DFT results

Task: estimate the r²SCAN result for a free-standing 0.61 nm thick (111) film of CoSi2 (space group Fm-3m) (6 atomic layers, both faces Si-terminated and cut 0.77 Å above the next Co layer, with 8.2 O atoms/nm² adsorbed in an ordered layer on the top face, 300 K, current along [10-1]) (remark: not checked against measurements).
Answer: ballistic conductance per unit width at E − EF = -0.2 eV 4.74 G₀/nm, ballistic conductance per unit width at E − EF = -0.1 eV 6.22 G₀/nm, ballistic conductance per unit width at E − EF = +0.1 eV 5.35 G₀/nm and ballistic conductance per unit width at E − EF = +0.2 eV 4.81 G₀/nm

Q: What does PBEsol on rescaled r2SCAN geometries give for a free-standing (110) nanofilm (thickness 0.95 nm) of iridium (space group No. 225) (7 atomic layers thick, [001] transport direction, T = 300 K) (remark: not checked against measurements)?
A: The width-normalized ballistic conductance is 16.8 G₀/nm, the ballistic conductance per unit area is 1.37 ×10¹⁵ S/m², the specific ballistic conductance (G/A) divided by its bulk value is 0.667 and the σ/σ_bulk (same constant τ) is 0.353.

Task: estimate the RPBE on rescaled r2SCAN geometries result for a free-standing (110) nanofilm (thickness 1.9 nm) of ruthenium aluminide (space group No. 221) (slab of 9 atomic layers, ordered N adlayer (7.9 atoms/nm²) on the top surface, 300 K, transport along [1-10]) (remark: not checked against measurements).
Answer: width-normalized ballistic conductance 17.6 G₀/nm, ballistic conductance per unit area 0.708 ×10¹⁵ S/m², specific ballistic conductance (G/A) divided by its bulk value 0.533 and σ/σ_bulk (same constant τ) 0.334

Task: estimate the PBEsol + non-self-consistent spin-orbit coupling on rescaled r2SCAN geometries result for a free-standing (111) nanofilm (thickness 0.24 nm) of elemental silver (space group No. 225) (1 atom thick, at 300 K, current in the [1-21] direction) (remark: not checked against measurements).
Answer: width-normalized ballistic conductance 2.92 G₀/nm, ballistic conductance per unit area 0.966 ×10¹⁵ S/m², specific ballistic conductance (G/A) divided by its bulk value 1.09 and σ/σ_bulk (same constant τ) 1.17

Q: What does RPBE on rescaled r2SCAN geometries give for a free-standing (100) nanofilm (thickness 0.72 nm) of copper (space group No. 225) (slab of 4 atomic layers, ordered N adlayer (7.8 atoms/nm²) on the top surface, 300 K, transport along [011]) (remark: not checked against measurements)?
A: The ballistic conductance per unit width at E − EF = -0.2 eV is 5.25 G₀/nm, the ballistic conductance per unit width at E − EF = -0.1 eV is 4.98 G₀/nm, the ballistic conductance per unit width at E − EF = +0.1 eV is 5.17 G₀/nm and the ballistic conductance per unit width at E − EF = +0.2 eV is 5.33 G₀/nm.

Q: What does PBEsol + non-self-consistent spin-orbit coupling on rescaled r2SCAN geometries give for a free-standing 0.46 nm thick (111) film of Mo (space group Im-3m) (5 atomic layers, 300 K, current along [10-1]) (remark: not checked against measurements; very sensitive to the Fermi level)?
A: The width-normalized ballistic conductance is 1.72 G₀/nm, the ballistic conductance per unit area is 0.296 ×10¹⁵ S/m², the specific ballistic conductance (G/A) divided by its bulk value is 0.242 and the σ/σ_bulk (same constant τ) is 0.0848.

Task: estimate the r²SCAN result for a free-standing 2.39 nm thick (0001) film of MoP (space group P-6m2) (15 atomic layers, both faces Mo-terminated, 300 K, current along [11-20]) (remark: not checked against measurements).
Answer: ballistic conductance per unit width at E − EF = -0.2 eV 17.7 G₀/nm, ballistic conductance per unit width at E − EF = -0.1 eV 18.2 G₀/nm, ballistic conductance per unit width at E − EF = +0.1 eV 16.7 G₀/nm and ballistic conductance per unit width at E − EF = +0.2 eV 16.2 G₀/nm

Q: What does r²SCAN give for a free-standing (111) nanofilm (thickness 0.87 nm) of titanium disilicide (space group No. 70) ([10-1] transport at 300 K, thickness of 14 atomic layers, both outermost layers Si, each 0.28 Å from the subsurface Si layer as cut, lattice parameters ordered a < b < c) (remark: not checked against measurements; partly reconstructed from the ideal cut)?
A: The ballistic conductance per unit width at E − EF = -0.2 eV is 5.00 G₀/nm, the ballistic conductance per unit width at E − EF = -0.1 eV is 4.49 G₀/nm, the ballistic conductance per unit width at E − EF = +0.1 eV is 4.31 G₀/nm and the ballistic conductance per unit width at E − EF = +0.2 eV is 4.14 G₀/nm.